compound & space group & functional & median of the optical transition energies [eV] \\
\hline
Au$_{3}$Rb$_{2}$CsSb$_{2}$ & C2/m, No. 12 & PBEsol & 2.756 \\